First-principles data

r²SCAN+U gives YBiNi2O7 (Imma) a maximum local magnetic moment of 1.27 μB, a net magnetization of 0.17 T, an absolute spin polarisation at the Fermi level of 51 % and a FM stabilisation energy against the most favourable competing order of 40 meV per magnetic atom.